Simulation summary

| Crystal | Symmetry | Method | Shear modulus [GPa] | Young's modulus [GPa] |
|---|---|---|---|---|
| Sr<sub>5</sub>Pt<sub>2</sub>Zn<sub>5</sub> | C2/m, no. 12 | r2SCAN meta-GGA | 17 | 44 |
| VS<sub>2</sub> | I-4m2, no. 119 | r2SCAN meta-GGA | 27 | 68 |
| TlBO2 | P41 | r²SCAN+rVV10 | 16 | 40 |
| Ba<sub>4</sub>AgMo<sub>5</sub>O<sub>20</sub> | P-1, no. 2 | r²SCAN+U | 21 | 56 |
| Th<sub>4</sub>Co<sub>17</sub>Ir<sub>3</sub> | P-62m, no. 189 | r2SCAN meta-GGA | 36 | 100 |
| Re<sub>9</sub>Al<sub>8</sub>Si<sub>10</sub> | Pmm2, no. 25 | r2SCAN meta-GGA | 171 | 411 |
| Mn<sub>5</sub>O<sub>4</sub> | Cm, no. 8 | r2SCAN meta-GGA | 45 | 121 |
| LaAlSi | I4<sub>1</sub>md, no. 109 | r²SCAN+rVV10 | 61 | 148 |
| TiTaAuB | Cmcm, no. 63 | DFT (PBEsol) | 125 | 316 |
| La<sub>3</sub>Sc<sub>2</sub>Al<sub>3</sub>O<sub>12</sub> | Ia-3d, no. 230 | r2SCAN meta-GGA | 83 | 211 |
| ScZn2 | P6/mmm | r2SCAN meta-GGA | 59 | 145 |
| CaAg<sub>5</sub>Al<sub>7</sub> | Imm2, no. 44 | r2SCAN meta-GGA | 53 | 132 |
| VWO<sub>5</sub> | Pnma, no. 62 | r2SCAN meta-GGA | 40 | 106 |
| HfTi<sub>2</sub>TaNbC<sub>5</sub> | Cm, no. 8 | r2SCAN meta-GGA | 211 | 507 |
| MoSi2P4 | R3m | r2SCAN meta-GGA | 30 | 72 |
| Co<sub>3</sub>SeS<sub>5</sub> | P2<sub>1</sub>, no. 4 | r2SCAN meta-GGA | 62 | 158 |
| CsRb<sub>3</sub>MgBr<sub>6</sub> | R-3c, no. 167 | r²SCAN+rVV10 | 8.3 | 21.3 |
| Ni<sub>9</sub>Rh<sub>2</sub>O<sub>13</sub> | C2/m, no. 12 | r2SCAN meta-GGA | 72 | 188 |
| Fe<sub>6</sub>Sn<sub>23</sub> | Fm-3m, no. 225 | r2SCAN meta-GGA | 24 | 63 |
| Ti<sub>6</sub>C<sub>5</sub>Sb | R3m, no. 160 | r2SCAN meta-GGA | 139 | 340 |
| Sc<sub>3</sub>O<sub>4</sub>F | Pnma, no. 62 | r2SCAN meta-GGA | 59 | 157 |
| Li<sub>11</sub>Ga<sub>4</sub>C<sub>24</sub> | P-3m1, no. 164 | r²SCAN+rVV10 | 74 | 182 |
| Li<sub>2</sub>Ca<sub>2</sub>SiTe | Pmc2<sub>1</sub>, no. 26 | r²SCAN+rVV10 | 27 | 65 |
| Co<sub>8</sub>NiCu<sub>6</sub> | P-3m1, no. 164 | r2SCAN meta-GGA | 82 | 215 |
| CsBeSi<sub>3</sub>P<sub>5</sub> | C2/c, no. 15 | r2SCAN meta-GGA | 33 | 83 |
| La13Nd6O28 | R-3m | r2SCAN meta-GGA | 45 | 120 |
| SrGdAlO<sub>4</sub> | Cmcm, no. 63 | r2SCAN meta-GGA | 94 | 237 |
| BiRu2O6 | P-31m | r2SCAN meta-GGA | 63 | 166 |
| ErCuOS | R-3m | r2SCAN meta-GGA | 59 | 153 |
| Zr<sub>2</sub>NbSi<sub>2</sub> | Cmmm, no. 65 | r2SCAN meta-GGA | 109 | 266 |
| HgW2S4 | P-3m1 | r2SCAN meta-GGA | 25 | 62 |
| Li<sub>2</sub>WO<sub>4</sub>·H<sub>2</sub>O | P2<sub>1</sub>, no. 4 | r2SCAN meta-GGA | 15 | 37 |